Computed values

formula; symmetry; method; film extinction coefficient at 248 nm; film RI at 248 nm
orthorhombic B6OsReRu; Ama2; r2SCAN, with independent particles; 2.30; 3.06
rhombohedral InKMoO6Pb; R3; r2SCAN with the gap of HSE06, with independent particles; 1.66; 2.28
orthorhombic Pt2Se4Th; Cmmm; r2SCAN+rVV10, with independent particles; 1.78; 2.35
tetragonal GeMg2Te4; I-42m; r2SCAN with the gap of HSE06, with independent particles; 1.69; 3.08
TlBiO2; I-4; r2SCAN with the gap of HSE06, with independent particles; 1.42; 2.60
hexagonal S2SnTa; P-6m2; r2SCAN, with independent particles; 1.56; 2.76
monoclinic plutonium(VI) oxide; C2/c; r2SCAN with the gap of HSE06, with independent particles; 0.72; 2.36
rhombohedral AuPSi; R3m; r2SCAN with the gap of HSE06, with independent particles; 2.53; 3.07
pyrochlore O7Pb2Rh2; -; r2SCAN with the gap of HSE06, with independent particles; 1.23; 1.94
hexagonal AlCo3Cu4O8; P63/mmc; r2SCAN+U with the gap of HSE06, with independent particles; 1.64; 2.85
SnIF; P21; r2SCAN with the gap of HSE06, with independent particles; 1.81; 2.92
tetragonal Ba2GaLiP2S; I-4m2; r2SCAN with the gap of HSE06, with independent particles; 1.77; 2.91
AgAuIn2Te2Se2; C2; r2SCAN+rVV10, with independent particles; 1.72; 2.53
orthorhombic mercury(II) metavanadate; Pbcn; r2SCAN+U with the gap of HSE06, with independent particles; 1.82; 2.62
hexagonal Sb2Te; P-3m1; r2SCAN+D4, with independent particles; 2.01; 0.95